## InGa3N3As (space group Cm), +3% biaxial strain in the (010) plane
GFN1-xTB (tight binding) results
energy relative to the unstrained cell: 13.24 meV/atom
mean in-plane stress, positive in tension: 4.204 GPa

## Nb6Cr (space group C2/m), -1% uniaxial strain along [100]
GFN1-xTB (tight binding) results
energy relative to the unstrained cell: 0.528 meV/atom
uniaxial stress, positive in tension: -0.951 GPa

## Pb$_{3}$Sn$_{3}$S$_{2}$Se$_{4}$ (space group P$\bar{3}$m1), +0.75% uniaxial strain along [1-100]
HISS+SOC results
energy relative to the unstrained cell: 0.820 meV/atom
uniaxial stress, positive in tension: 1.023 GPa

## ordered Sn$_{0.25}$Ge$_{0.75}$S (space group Pm), +2.4% biaxial strain in the (001) plane, other dimensions held
rVV10 results
energy relative to the unstrained cell: 7.188 meV/atom
mean in-plane stress, positive in tension: 1.940 GPa

## orthorhombic tridymite (SiO$_{2}$) (space group C222$_{1}$), -3% uniaxial strain along [001]
Vashishta (force field) results
energy relative to the unstrained cell: 1.730 meV/atom
uniaxial stress, positive in tension: -1.344 GPa

## VPt3 (space group Pm-3m), +2% uniaxial strain along [111], other dimensions held
MEAM (force field) results
energy relative to the unstrained cell: 6.991 meV/atom
uniaxial stress, positive in tension: 7.498 GPa

## ScGaAlN$_{3}$ (space group I4mm), +1.5% biaxial strain in the (110) plane
PET-MAD-S 1.6+D3(BJ) (machine-learned potential) results
energy relative to the unstrained cell: 5.770 meV/atom
mean in-plane stress, positive in tension: 6.075 GPa

## SiN2 (space group Pa-3), +2% uniaxial strain along [111], other dimensions held
DFT-PBEsol results
energy relative to the unstrained cell: 7.493 meV/atom
uniaxial stress, positive in tension: 16.22 GPa

## K$_{4}$H$_{2}$ClBr (space group P2/m), -3% biaxial strain in the (001) plane
PET-OMat-S (machine-learned potential) results
energy relative to the unstrained cell: 4.304 meV/atom
mean in-plane stress, positive in tension: -0.815 GPa

## ordered ZnS$_{0.4}$Se$_{0.4}$Te$_{0.2}$ (space group R3m), -1.5% biaxial strain in the (10-10) plane
MACE-MPA-0 (machine-learned potential) results
energy relative to the unstrained cell: 3.364 meV/atom
mean in-plane stress, positive in tension: -1.543 GPa

## Li$_{2}$O (space group Pnma), +1% uniaxial strain along [010], other dimensions held
r2SCAN+D4 results
energy relative to the unstrained cell: 0.398 meV/atom
uniaxial stress, positive in tension: 1.681 GPa

## B$_{4}$P$_{3}$Sb (space group P3m1), +1% uniaxial strain along [1-100]
PET-OMat-S (machine-learned potential) results
energy relative to the unstrained cell: 1.114 meV/atom
uniaxial stress, positive in tension: 2.713 GPa

## alpha-PbO2-type TiO$_{2}$, -1.5% biaxial strain in the (001) plane, other dimensions held
Buckingham (force field) results
energy relative to the unstrained cell: 7.656 meV/atom
mean in-plane stress, positive in tension: -8.514 GPa

## cubic perovskite BaMoO3 (space group Pm-3m), +0.5% uniaxial strain along [001]
PET-OMat-S (machine-learned potential) results
energy relative to the unstrained cell: 0.186 meV/atom
uniaxial stress, positive in tension: 0.654 GPa

## GaBNP (space group P3m1), -3% biaxial strain in the (10-10) plane
vdW-DF-cx results
energy relative to the unstrained cell: 28.91 meV/atom
mean in-plane stress, positive in tension: -13.53 GPa

## wurtzite BeSe, +4.5% shear strain between [1-100] and [11-20]
GFN1-xTB (tight binding) results
energy relative to the unstrained cell: 7.488 meV/atom
shear stress: 3.131 GPa

## Na3TeF (space group Pm-3m), -2.4% biaxial strain in the (001) plane
DFT (r2SCAN) results
energy relative to the unstrained cell: 5.811 meV/atom
mean in-plane stress, positive in tension: -2.009 GPa

## In4AlP4As (space group Imm2), +3% biaxial strain in the (010) plane
r2SCAN+D3(BJ) results
energy relative to the unstrained cell: 19.29 meV/atom
mean in-plane stress, positive in tension: 4.048 GPa

## CaY$_{2}$SnO$_{6}$ (space group R3), +4.5% biaxial strain in the (10-10) plane, other dimensions held
DFT-PBEsol results
energy relative to the unstrained cell: 46.29 meV/atom
mean in-plane stress, positive in tension: 10.93 GPa

## Cs2PbCl2At2 (space group I4/mmm), -2% uniaxial strain along [110]
BEEF-vdW results
energy relative to the unstrained cell: 1.430 meV/atom
uniaxial stress, positive in tension: -0.447 GPa

## 3R-MoSe$_{2}$ (space group R3m), +0.5% uniaxial strain along [1-100]
rVV10 results
energy relative to the unstrained cell: 0.239 meV/atom
uniaxial stress, positive in tension: 0.719 GPa

## ordered Zr$_{0.5}$Ti$_{0.5}$O$_{2}$ (space group C2), +3% biaxial strain in the (001) plane
DFT (r2SCAN) results
energy relative to the unstrained cell: 14.75 meV/atom
mean in-plane stress, positive in tension: 5.949 GPa

## BaScSiF (space group P4/nmm), -0.75% biaxial strain in the (100) plane
MACE-MPA-0 (machine-learned potential) results
energy relative to the unstrained cell: 0.673 meV/atom
mean in-plane stress, positive in tension: -0.572 GPa

## β′-MoO3 (space group P21/c), +2% biaxial strain in the (001) plane, other dimensions held
DFT (r2SCAN) results
energy relative to the unstrained cell: 4.608 meV/atom
mean in-plane stress, positive in tension: 2.024 GPa